Calculated properties

Calculations on V4GaSi [P4/mmm] with r2SCAN yield a DOS within ~0.2 eV of EF of 0.703 states/eV per atom.
With PBEsol, we obtain for Ra2ZrSnO6 [Fm-3m] a CBM effective mass of 0.45 m₀.